Computed values

DFT (r2SCAN) gives Zr3AlC (Cmcm) a calculated E_gap of 0.00 eV.